Within r2SCAN, ordered W0.5Mo0.5 in Fd-3m (temperature: 300 K) is found to have a median mean free path (MFP) of heat-conducting phonons of 79 nm, a median group velocity vg of the heat carriers of 2.9 km s⁻¹ and a τ_median of heat-conducting phonons of 34 ps.